Computed values

1. (010)-oriented Ba2SrAs4 surface (Fdd2): r2SCAN+rVV10 γ_surf 0.58 J/m^2